orthorhombic Rh₃PtB₄ in C222; PET-OMat-S (machine-learned potential) (remark: doubtful: the cell and its end members may not have kept one structure); mixing energy relative to PtB and RhB in the I4/mmm structure 16.27 meV atom⁻¹